Calculated properties

| Compound | System | Functional | Remark | Result |
|---|---|---|---|---|
| polar orthorhombic ZrO2 (Pca2₁) with C on 1.56% of anion sites, charge-compensated by vacancies on 1.56% of O sites | tetragonal-phase-mediated homogeneous ferroelectric switching, Zr32CO62 supercell, zero external stress | DFT (r2SCAN) | not checked against measurements | energy barrier to polarisation reversal, ΔE_b 17.7 meV per formula unit; energy of the polarization-reversed state with respect to the starting state, for a fixed dopant arrangement -0.1 meV per formula unit; P_s = ΔP/2 along the c axis 44.5 μC/cm² |
| wurtzite AlN with Zr on 6.25% of the cation sites and compensating vacancies on 2.08% of the cation sites | (0001) film at -1% biaxial strain, one quasi-random Al44Zr3N48 cell, lowest unconstrained path found for polarization reversal in 48 formula units | DFT-PBEsol | not checked against measurements | energy barrier to polarisation reversal, ΔE_b 74.9 meV per formula unit |
| polar orthorhombic ZrO2 (space group 29) with a cation-site Ce fraction of 12.5% | (001) film with ε_xx = ε_yy = 0% in the film plane, one Zr28Ce4O64 SQS supercell, all polar units switched together via the tetragonal phase | DFT (LDA) | not checked against measurements | energy barrier to polarisation reversal, ΔE_b 19.5 meV per formula unit; energy of the polarization-reversed state with respect to the starting state, for a fixed dopant arrangement 3.3 meV per formula unit; P_s = ΔP/2 along the c axis 49.1 μC/cm² |
| In-Y co-doped wurtzite AlN with 8.33% In and 8.33% Y on the cation sites | stress-free, one Al40In4Y4N48 SQS, most favourable unconstrained ferroelectric reversal path identified in a cell of 48 f.u. | r²SCAN+rVV10 | not checked against measurements | energy barrier to polarisation reversal, ΔE_b 82.9 meV per formula unit |
| polar orthorhombic (Pca21) ZrO2 with Y on 3.12% of the cation sites, Gd on 3.12% of the cation sites and compensating vacancies on 1.56% of the O sites | stress-free, one quasi-random Zr30YGdO63 cell, uniform polarization reversal with oxygen crossing the cation planes, through Pbcm | DFT-PBEsol | not checked against measurements | energy barrier to polarisation reversal, ΔE_b 134.1 meV per formula unit; energy of the polarization-reversed state with respect to the starting state, for a fixed dopant arrangement 2.4 meV per formula unit; P_s = ΔP/2 along the c axis 66.3 μC/cm² |
| polar o-Hf0.5Zr0.5O2 co-doped with cation-site La (3.12%) and anion-site F (1.56%) | σ = 0, Zr16Hf15LaO63F SQS (one configuration), homogeneous P reversal through P4_2/nmc | r²SCAN+rVV10 | not checked against measurements | energy barrier to polarisation reversal, ΔE_b 57.2 meV per formula unit; energy of the polarization-reversed state with respect to the starting state, for a fixed dopant arrangement 2.9 meV per formula unit; P_s = ΔP/2 along the c axis 51.4 μC/cm² |
| wurtzite AlN with O on 6.25% of the anion sites and compensating vacancies on 2.08% of the cation sites | (0001) film at +1% biaxial strain, Al47N45O3 cell, lowest unconstrained path found for polarization reversal in 48 formula units | r²SCAN+rVV10 | not checked against measurements | energy barrier to polarisation reversal, ΔE_b 79.9 meV per formula unit |
| polar Pca2₁ Hf0.5Zr0.5O2 containing Ba on 3.12% of cation sites together with compensating O-site vacancies on 1.56% of O sites | (111) epitaxial film, 0% biaxial strain, alloy modeled by one Zr16Hf15BaO63 SQS, polarization reversal of 32 formula units along the lowest path found without constraints | DFT (r2SCAN) | not checked against measurements | energy barrier to polarisation reversal, ΔE_b 48.3 meV per formula unit |
| wurtzite ZnO with Cd on 25% of the cation sites | (0001) film at -1% biaxial strain, one quasi-random Zn36Cd12O48 cell, uniform polarization reversal through the layered hexagonal structure | DFT (LDA) | not checked against measurements | energy barrier to polarisation reversal, ΔE_b 283.4 meV per formula unit; energy of the polarization-reversed state with respect to the starting state, for a fixed dopant arrangement 0.7 meV per formula unit; P_s = ΔP/2 along the c axis 86.7 μC/cm² |
| polar orthorhombic (Pca21) Hf0.5Zr0.5O2 with Ca on 6.25% of the cation sites and Ta on 12.5% of the cation sites | stress-free, one quasi-random Hf13Zr13Ta4Ca2O64 cell, lowest unconstrained path found for polarization reversal in 32 formula units | DFT (r2SCAN) | not checked against measurements | energy barrier to polarisation reversal, ΔE_b 38.2 meV per formula unit |
| wurtzite polymorph of Al0.67Sc0.33N with As substituting for 8.33 of every 100 anions | stress-free, one Al32Sc16N44As4 SQS, most favourable unconstrained ferroelectric reversal path identified in a cell of 48 f.u. | DFT-PBEsol | not checked against measurements | energy barrier to polarisation reversal, ΔE_b 54.9 meV per formula unit |
| polar orthorhombic Hf0.5Zr0.5O2 (space group 29) with a cation-site Sn fraction of 6.25% | film orientation (001), biaxial strain 0%, one Hf15Zr15Sn2O64 SQS, switching path: uniform, via Pbcm, oxygen through the cation planes | DFT (r2SCAN) | not checked against measurements | energy barrier to polarisation reversal, ΔE_b 164.6 meV per formula unit; energy of the polarization-reversed state with respect to the starting state, for a fixed dopant arrangement 0.8 meV per formula unit; P_s = ΔP/2 along the c axis 70.8 μC/cm² |
| polar orthorhombic (Pca21) Hf0.5Zr0.5O2 with Sr on 6.25% of the cation sites and W on 6.25% of the cation sites | stress-free, one quasi-random Hf14Zr14Sr2W2O64 cell, uniform polarization reversal with oxygen crossing the cation planes, through Pbcm | HSE06 on r²SCAN+rVV10 geometries | not checked against measurements | energy barrier to polarisation reversal, ΔE_b 156.3 meV per formula unit |
| Mg-Si co-doped wurtzite AlN with 16.7% Mg and 16.7% Si on the cation sites | (0001) epitaxial film, -3% biaxial strain, alloy modeled by one Al32Mg8Si8N48 SQS, polarization reversal of 48 formula units along the lowest path found without constraints | r²SCAN+rVV10 | not checked against measurements | energy barrier to polarisation reversal, ΔE_b 89.3 meV per formula unit |
| polar Pca2₁ HfO2 containing Sr on 6.25% of cation sites together with compensating O-site vacancies on 3.12% of O sites | film orientation (111), biaxial strain +2%, one Hf30Sr2O62 SQS, switching path: uniform, via Pbcm, oxygen through the cation planes | HSE06 on r²SCAN+rVV10 geometries | not checked against measurements; the polar phase is strongly distorted | energy barrier to polarisation reversal, ΔE_b 175.1 meV per formula unit |
| polar orthorhombic (Pca21) ZrO2 with Sr on 6.25% of the cation sites and Ta on 12.5% of the cation sites | stress-free, one Zr26Ta4Sr2O64 SQS, most favourable unconstrained ferroelectric reversal path identified in a cell of 32 f.u. | DFT-PBEsol | not checked against measurements; its saddle is one of uniform reversal | energy barrier to polarisation reversal, ΔE_b 16.8 meV per formula unit |
| polar Pca2₁ Hf0.75Zr0.25O2 containing Ga on 12.5% of cation sites together with compensating O-site vacancies on 3.12% of O sites | stress-free, one Hf21Zr7Ga4O62 SQS, most favourable unconstrained ferroelectric reversal path identified in a cell of 32 f.u. | HSE06 on r²SCAN+rVV10 geometries | not checked against measurements | energy barrier to polarisation reversal, ΔE_b 50.7 meV per formula unit |
| polar orthorhombic (Pca21) Hf0.5Zr0.5O2 with Ba on 6.25% of the cation sites and Ta on 12.5% of the cation sites | zero stress, single Hf13Zr13Ta4Ba2O64 SQS, homogeneous polarization switching via Pbcm, O ions crossing the cation planes | DFT-PBEsol | not checked against measurements | energy barrier to polarisation reversal, ΔE_b 88.2 meV per formula unit; energy of the polarization-reversed state with respect to the starting state, for a fixed dopant arrangement 2.7 meV per formula unit; P_s = ΔP/2 along the c axis 64.0 μC/cm² |
| Zn-Si co-doped wurtzite Al0.67Sc0.33N with 2.08% Zn and 2.08% Si on the cation sites | σ = 0, Al30Sc16SiZnN48 SQS (one configuration), homogeneous P reversal, wurtzite → h-BN-like → inverted wurtzite | DFT-PBEsol | not checked against measurements | energy barrier to polarisation reversal, ΔE_b 58.0 meV per formula unit; energy of the polarization-reversed state with respect to the starting state, for a fixed dopant arrangement 7.2 meV per formula unit; P_s = ΔP/2 along the c axis 109.5 μC/cm² |
| polar orthorhombic (Pca21) Hf0.5Zr0.5O2 with uncompensated vacancies on 1.56% of the O sites | (111) film at +2% biaxial strain, one quasi-random Hf16Zr16O63 cell, uniform polarization reversal with oxygen crossing the cation planes, through Pbcm | DFT-PBEsol | not checked against measurements | energy barrier to polarisation reversal, ΔE_b 158.2 meV per formula unit; energy of the polarization-reversed state with respect to the starting state, for a fixed dopant arrangement -2.9 meV per formula unit; P_s = ΔP/2 along the c axis 69.5 μC/cm² |
| polar Pca2₁ ZrO2 containing Ca on 6.25% of cation sites together with compensating O-site vacancies on 3.12% of O sites | film orientation (001), biaxial strain 0%, one Zr30Ca2O62 SQS, switching path: uniform, via Pbcm, oxygen through the cation planes | DFT (r2SCAN) | not checked against measurements; the polar phase is strongly distorted | energy barrier to polarisation reversal, ΔE_b 168.4 meV per formula unit; energy of the polarization-reversed state with respect to the starting state, for a fixed dopant arrangement 9.6 meV per formula unit; P_s = ΔP/2 along the c axis 76.9 μC/cm² |
| polar orthorhombic (Pca21) Hf0.5Zr0.5O2 with N on 3.12% of the anion sites and compensating vacancies on 1.56% of the O sites | (111) film at -2% biaxial strain, one quasi-random Hf16Zr16O61N2 cell, lowest unconstrained path found for polarization reversal in 32 formula units | DFT (r2SCAN) | not checked against measurements | energy barrier to polarisation reversal, ΔE_b 32.4 meV per formula unit |
| polar Pca2₁ Hf0.75Zr0.25O2 containing Ca on 3.12% of cation sites together with compensating O-site vacancies on 1.56% of O sites | stress-free, one Hf23Zr8CaO63 SQS, most favourable unconstrained ferroelectric reversal path identified in a cell of 32 f.u. | DFT (LDA) | not checked against measurements | energy barrier to polarisation reversal, ΔE_b 44.8 meV per formula unit |
| wurtzite ZnO alloyed with Be at 25% of the cation sites | (0001) epitaxial film, +2% biaxial strain, alloy modeled by one Zn36Be12O48 SQS, polarization reversal of 48 formula units along the lowest path found without constraints | DFT (r2SCAN) | not checked against measurements | energy barrier to polarisation reversal, ΔE_b 44.8 meV per formula unit |